When the decomposition of SiCl4* to SiCl3* + Cl* over Ni/Si-terminated NiSi(111) in the presence of coadsorbed PF3 (2.6 nm⁻²) (slab cell with a surface area of 1.16 nm²) is calculated with rev-vdW-DF2, the r(Si···Cl) of the scissile bond in the transition structure is 2.11 Å, the ν‡ (magnitude of the imaginary frequency, fixed slab) is 102 1/cm, the net Bader charge of the adsorbate at the transition state is -0.19 e and the ZPE correction to Ea,fwd is -0.02 eV.